1. low-density a-InGaZnO$_{4}$ (ρ = 5.53 g/cm³), Ga atom (bonded to 4 O; 3.83 Å from the defect) at interstitial H (charge +1; as a hydroxyl; nearest metals In at 2.5 Å, Zn at 2.6 Å, Zn at 2.8 Å, Ga at 2.9 Å and Zn at 3.2 Å): r²SCAN (remark: such values missed their lab check; a learned potential made the glass) nuclear quadrupole coupling constant C_Q of ⁷¹Ga -4.9 MHz, asymmetry parameter η of the electric field gradient tensor 0.30